DFT results

AbA BcB CaC AbA BcB CaC AbA BcB-stacked 8-layer WS2, sites labeled bottom to top, uppercase for anions and lowercase for cations
functional: DFT-LDA
remark: not checked against measurements
in-plane lattice parameter a constrained to the monolayer value: 3.131 Å
potential step (top vacuum minus bottom vacuum): -555.6 mV
vertical electric polarisation P_2D (upwards taken as positive): -4.919 pC/m

α-Al2O3, H_i defect, net spin moment: 1 μB for charge 0, 0 μB for charge -1
functional: HISS
remark: one charge is never the lowest (negative U); such values missed their lab check
full width at half maximum of the emission band at 0 K for electron capture at charge 0: 0.89 eV
emission bandwidth at 0 K for hole capture by a center of charge -1: 0.94 eV

bare wurtzite ZnO(10-10), ordered monolayer of the thiol C12H26S (R-SH → RS* + H*, R = dodecyl, H* on a surface anion), 3-molecule cell, 4.47 molecules/nm²
functional: optB88-vdW on rev-vdW-DF2 geometries
remark: not checked against measurements
ΔE_rxn per molecule (vs uncoated surface + gas, negative if favourable): -3.16 eV

amorphous Ga2O3, O atom (bonded to 4 Ga at 1.85 to 2.10 Å), defect-free, quenched sample 4
functional: r²SCAN with semicore states
remark: such values missed their lab check; a learned potential made the glass
¹⁷O QCC (C_Q): 2.84 MHz

H scission step AlH2(N(CH3)3)* → AlH(N(CH3)3)* + H* on the Al termination of Al3Ti(110)
functional: optB88-vdW//rev-vdW-DF2
remark: the same calculation in rev-vdW-DF2 missed its lab check
forward activation barrier from the adsorbed reactant: 0.46 eV

Si3N4 on polar-face GaN, N atom (bonded to 2 Si at 1.73 to 1.75 Å and 1 Ga at 1.94 Å; 3.1 Å from the defect's centre; 1.2 Å into the amorphous Si3N4 from the interface at the Ga face (0001) of GaN) at an N vacancy (charge -1; 1.4 Å into the GaN from the interface at the Ga face (0001) of GaN) in a stack
functional: HSE06 ΔSCF
remark: atoms' shifts narrowly missed their lab check; one small model of the interface
N 1s core-level shift (CLS) referenced to the same atom in the defect-free cell: -0.70 eV

gas-phase reaction Ga(SMe)3 → Ga(SMe)2 + SMe
functional: PBE0-D3(BJ)
remark: not checked against measurements
bond dissociation enthalpy at 298 K: 317.8 kJ mol⁻¹
reaction entropy at 298 K and 1 bar: 183 J/(mol K)

amorphous ternary oxide containing indium and zinc in a mole ratio of 1 to 3, Zn atom (bonded to 4 O; 2.41 Å from the defect) at interstitial H (charge +1; as a hydroxyl; nearest metals Zn at 2.1 Å, Zn at 2.4 Å, In at 2.6 Å, In at 2.7 Å and Zn at 2.7 Å)
functional: r²SCAN
remark: such values missed their lab check; a learned potential made the glass; includes a lasting rearrangement of the glass
nuclear quadrupole coupling constant C_Q of ⁶⁷Zn: 14.1 MHz
electric field gradient asymmetry parameter: 0.75

TiN(111) + 1 ML O (next-layer N sites) + 1/3 ML H (on O), reaction O-H* + TiCl4 → O-TiCl3* + HCl, supercell area 0.93 nm², p_gas = 10 Pa
functional: transition-state theory on rev-vdW-DF2//r²SCAN+rVV10
remark: not checked against measurements; a structure isn't fully relaxed
activation energy from the local Arrhenius slope for gaseous product desorption at 250 °C: 0.10 eV
log10 k in s⁻¹ for the product desorption step at 250 °C: 12.9

Al2O3/In0.5Ga0.5As(110), Al atom (bonded to 4 O at 1.72 to 1.80 Å; 1.5 Å into the amorphous Al2O3 from the interface) in a stack
functional: PBEsol ΔSCF on HSE06 geometries
remark: atoms' shifts narrowly missed their lab check; one small model of the interface; the alloy is an ordered stand-in; the frozen core made Al's shifts 12% off in test molecules
Al 2p CLS vs. mean BE inside a-Al2O3: -0.69 eV
Al 2p binding-energy shift in the initial-state approximation, referenced to the mean line inside the amorphous Al2O3 layer: -0.39 eV
final-state contribution to the Al 2p core-level shift relative to the mean line inside the amorphous Al2O3: -0.30 eV

zinc blende AlN with Mg on 8.33% of the cation sites and O on 8.33% of the anion sites, stress-free, one quasi-random Al44Mg4N44O4 cell
functional: GGA-PBEsol
remark: not checked against measurements
cell length a: 4.394 Å

first transition state in the aqueous cleavage of the Ge-Ge bond of GeH(GeH3)(OH)-GeH3 (a cluster model of germanium) by OH⁻, 3 further explicit waters, etchant at 1 mol/L, associative path; at this point: Ge-O forms and H transfer
functional: B3LYP-D4/C-PCM
Ge–Ge(leaving group) distance: 2.436 Å
magnitude of the imaginary vibrational frequency: 872 1/cm
Ge···O distance for the bond being formed: 2.474 Å
angle of the bond being formed to the leaving-group bond: 83 degrees

bare Cu(111), reaction MoO2Cl2 → MoO2Cl* + Cl* at a full inhibitor layer of ethanol (bound by EtOH → C2H5O* + ½ H2; 4.7 per nm²), 1.48 nm² cell
functional: r²SCAN+rVV10
remark: not checked against measurements
TS energy relative to separated reactants: -1.89 eV
activation energy from the adsorbed state: 0.14 eV
transition-state energy difference between the inhibited and uninhibited surfaces (inhibited − uninhibited, each at its best site): -0.53 eV
final-state energy with products adsorbed, relative to reactants at infinite separation: -2.20 eV

β-Si3N4, (C_Si + O_i) complex, charge -1, spin 1/2, about C1 symmetry, nucleus: N with 3 Si at 1.73 to 1.75 Å, 2.75 Å from the atom with the most spin
functional: DD-PBE0 on HSE06 geometries
remark: this charge is never the stable one
¹⁴N Fermi contact hyperfine constant: 3.55 MHz
¹⁴N dipolar HFCC A_dip (A∥ = A_iso + 2A_dip): 1.69 MHz
quadrupolar coupling constant C_Q for nitrogen-14: -2.32 MHz
Voronoi atomic spin population ρ: 0.027 electrons

gaseous Y(iPr)Cl2
functional: PBE0-D3(BJ)
electric dipole moment: 4.37 D
energy of the highest-lying occupied molecular orbital: -6.53 eV
calculated ΔE_HOMO-LUMO: 4.40 eV
E_ZPE: 243.4 kJ mol⁻¹
S°_298: 413 J/(mol K)
calculated harmonic wavenumber of the strongest IR absorption band: 365 1/cm

α-quartz SiO2 (P3221), (F_O + F_O) complex, charge -1, spin 1/2, about C1 symmetry, nucleus: O with 2 Si at 1.59 to 1.68 Å, 3.71 Å from the atom with the most spin
functional: PBEsol on HSE06 geometries
remark: this charge is never the stable one
¹⁷O Fermi contact term: -49.1 MHz
¹⁷O axial hyperfine parameter b with A∥ = a + 2b: -8.01 MHz
¹⁷O quadrupole coupling constant: -4.51 MHz
Voronoi atomic spin population ρ: 0.057 electrons

the asymmetric 25.3° tilt grain boundary about [0001], (1 -1 0 0)/(7 -4 -3 0) in hcp Ru
functional: r²SCAN
maximum interstitial hole radius, hole centre to nearest atom centre: 2.17 Å

baddeleyite-type HfO2, N_O defect, threefold-coordinated O site, -1 charge state, free-carrier scattering neglected, defect concentration 1×10²⁰ cm⁻³
functional: PBEsol (partly with r²SCAN force constants) + T-matrix and Boltzmann transport
remark: the same calculation in r2SCAN missed its lab check on dopants that give free carriers; the host's anharmonic force constants fit less well than usual
avg. phonon-defect scattering rate (ΔM only, f = 1.5 THz): 0.00016 ns⁻¹
avg. phonon-defect scattering rate (ΔM only, f = 2 THz): 0.00048 ns⁻¹
avg. phonon-defect scattering rate (ΔM only, f = 3 THz): 0.0029 ns⁻¹
avg. phonon-defect scattering rate (ΔM only, f = 4 THz): 0.019 ns⁻¹
avg. phonon-defect scattering rate (ΔM only, f = 6 THz): 0.31 ns⁻¹
avg. phonon-defect scattering rate (ΔM only, f = 8 THz): 5.7 ns⁻¹

Li2PdSb (F-43m), r2SCAN lattice parameters and atomic positions
functional: LAK
ballistic-limit conductance per cross-sectional area, current crossing the (001) plane: 0.622 ×10¹⁵ S/m²
ballistic-limit conductance per cross-sectional area, current crossing the (110) plane: 0.631 ×10¹⁵ S/m²
ballistic-limit conductance per cross-sectional area, current crossing the (111) plane: 0.660 ×10¹⁵ S/m²

wurtzite AlN with Gd on 8.33% of the cation sites, (0001) film at +3% biaxial strain, one quasi-random Al44Gd4N48 cell, uniform polarization reversal through the layered hexagonal structure
functional: r²SCAN
remark: not checked against measurements
ferroelectric switching energy barrier: 233.6 meV per formula unit
E_reversed − E_initial (dopants fixed in place): 0.7 meV per formula unit

ZrN (Fm-3m), neutral V_N defect, reference state for the removed atom: pure N
functional: RPBE on rescaled r²SCAN geometries
remark: not checked against measurements
E_f: 2.58 eV

Hf(NH2)I2(ads) → Hf(NH2)I(ads) + I(ads) on HfN(100) with mixed Hf/N termination
functional: harmonic transition-state theory on rev-vdW-DF2
remark: this method missed its lab check on barriers
log10 of the forward rate constant in s⁻¹ at 200 °C: 11.4
log10 of the forward rate constant in s⁻¹ at 300 °C: 11.5
log10 of the forward rate constant in s⁻¹ at 400 °C: 11.7

Hf0.25Zr0.75O2 (polar orthorhombic Pca2₁) doped with Y on 12.5% of the cation sublattice and charge-balanced by vacancies on 3.12% of O sites, 0 GPa, Zr21Hf7Y4O62 quasirandom supercell, single configuration
functional: r²SCAN+rVV10
remark: a more distorted form of the stress-free polar phase is lower
theoretical density: 6.810 g cm⁻³
effective phonon frequency of the polar modes: 285 1/cm

Ge(110), with one H on each top Ge atom, etch step (*Ge)(*GeH)2GeF + HF(g) + NH3(g) → (*Ge)(*GeH)GeF2 + *GeH2 + NH3(g) (HF breaking the Ge-Ge chain bond, with NH3 as the proton's relay), 1.36 nm² cell
functional: rev-vdW-DF2//r²SCAN+rVV10
remark: r2SCAN+rVV10 missed its lab check on barriers
activation barrier relative to the adsorbed reactants: 2.07 eV
barrier height relative to the separated reactants: 1.11 eV
E_a,rev (from adsorbed products): 0.81 eV